First-principles data

1. Ir(C2H4)2Cp/O₂ thermal ALD process for Ir on Ir(211), doses: 10 Pa for 2 s then 100 Pa for 10 s, with 5 s purges: a mean-field microkinetic model on optB88-vdW//rev-vdW-DF2 (worse than guessing on published processes) (remark: this model missed its lab check; every site acts as a step edge in the model; the precursor already loosens a ligand as it lands; the model has no sink for the precursor's carbon, so any that stays limits growth; no growth of Ir, with solid IrO2 favoured; that may be false, as this functional puts deposition too far uphill) net Ir growth per cycle (200 °C) 0.00 atoms/nm²
2. thermal ALD of IrSi on Si-terminated IrSi(011) (axes b < a < c) from Ir(C2H4)2Cp, then Si2Cl6, then H2, doses: 10 Pa for 2 s then 100 Pa for 10 s then 100 Pa for 10 s, with 5 s purges: a mean-field microkinetic model on r²SCAN+rVV10//rev-vdW-DF2 (worse than guessing on published processes) (remark: this model missed its lab check; growth from the precursor alone may be false; the model has no sink for the precursor's carbon, so any that stays limits growth; no growth of IrSi; that may be false, as this functional puts deposition too far uphill; not yet steady) net Ir growth per cycle (300 °C) 0.00 atoms/nm², net Si growth per cycle (300 °C) 0.021 atoms/nm²